Computed values

According to DFT-PBE, VMoN2(10-10) surface (P63/mmc) (12.1 Å thick film) has a work function φ of 4.6 eV.